DFT results

RbAu3Se2 [P-3m1] | r²SCAN | isotropic shear modulus μ (Hill approximation): 5.87 GPa | VRH Young's modulus: 15.54 GPa | second-order elastic constant C11: 23.62 GPa | second-order elastic constant C12: 12.98 GPa | second-order elastic constant C13: 11.72 GPa | second-order elastic constant C33: 15.87 GPa
Li2O [Pnma], P substituting for O, 12.5% P | r²SCAN | avg. dopant–NN distance (7 neighbors): 2.458 Å | lattice volume change on a per-atom basis: 23.88 %
ScZrCu4Ga2 [P-6m2] | r²SCAN | cell parameter a: 4.178 Å | unit-cell parameter c: 8.003 Å
YC3O6H3 [R3m], substitutional Br impurity at the O site (2-fold site), substituted fraction x = 1/12 | PBEsol | M_tot per cell: 1 μ_B | highest spin magnetic moment among all atomic sites: 0.168 μ_B
Al4N2PAs [P3m1], substitutional Se impurity at the As site, substituted fraction x = 1/4 | rev-vdW-DF2 (remark: doubtful: it includes the strain energy of another functional's geometry) | substitution energy E_sub: -0.30 eV
H2Ti6O13 [C2/m], neutral Ti vacancy (site 3 of 3), 42-atom supercell, referenced to the pure elements | r2SCAN+D3(BJ) (remark: doubtful: it includes the strain energy of another functional's geometry) | formation energy E_f: 13.75 eV
Na3NbS2Se2 [Fmm2], Sb substituting for Se, 1 in 8 | PBEsol | substitution energy E_sub: 2.85 eV
Cr4AuGaC2 [P-6m2] | MACE-MPA-0 (machine-learned potential) | formation energy: -0.09 eV atom⁻¹
Fr2TaOCl5(100) slab [I4mm], thickness t = 10.6 Å | HSE06 | calculated energy band gap: 3.98 eV
La3Y2Au3 [Immm], (001) surface, 10.9 Å film | optPBE-vdW (remark: doubtful: it includes the strain energy of another functional's geometry) | specific surface energy: 1.35 J/m^2
MgLa7 [Fm-3m], neutral Mg vacancy, magnesium-rich, 32 atoms/cell | HSE06 (remark: doubtful: it includes the strain energy of another functional's geometry) | formation energy E_f: 1.86 eV
Sc3RhAl3Si2(10-10) slab [P-62m], thickness t = 17.1 Å | r2SCAN+rVV10 | density of states N(E) averaged over approximately E_F ± 0.2 eV: 0.341 states/eV per atom
ordered Ba0.5Ca1.5LaN2 [Pm] | rev-vdW-DF2 | cell volume per atom: 23.1 Å3/atom
BaAgSbSe3(001) slab [P2_1/m], thickness t = 9.0 Å | HISS+SOC | E_vac − E_VBM: 5.99 eV
Sn3PbSSe2Te [I4/mmm] | PBEsol | highest zone-center phonon frequency of the computed cell: 192.2 1/cm
Mg4AlSn [P4/mmm], substitutional Zn impurity at the Al site, substituted fraction x = 1/4 | PBEsol | density of states N(E) averaged over approximately E_F ± 0.4 eV: 0.346 states/eV per atom